First-principles data

## AlWSiON3 (P3m1)
r2SCAN results
net magnetization: 0.00 μB per atom

## orthorhombic AgAsNaSb (#33)
HSE06 results
net magnetization: 0.00 μB per atom

## BiSc2GeO2 (P4/nmm)
PBEsol results
net magnetization: 0.00 μB per atom

## Ta4Nb2C5 (R-3m)
r2SCAN results
net magnetization: 0.00 μB per atom

## 2H-silver gallium oxide
r²SCAN+rVV10 results
net magnetization: 0.00 μB per atom

## rhombohedral Cs6Ge6Tl6Zn (#148)
r2SCAN results
net magnetization: 0.00 μB per atom

## Sr2GaSbO6 (I4/m)
HSE06 results
net magnetization: 0.00 μB per atom

## monoclinic GaInSe2Te3 (#8)
r2SCAN results
net magnetization: 0.00 μB per atom